Simulation summary

1. fcc Cu bicrystal with substitutional Bi at its Σ5 (210)[001] symmetric tilt boundary, one Bi atom per 0.14 nm² of boundary, pulled along its normal at 0 K with the lateral lattice held, 30-site bicrystal 3.6 Å across at its narrowest with boundaries 12 Å apart, strain counted from the clean bicrystal's length: r²SCAN distance between the Cu-Cu neighbours that the load stretches most (at 0% strain) 2.55 Å, radius of the largest void, to the nearest nucleus (at 0% strain) 2.2 Å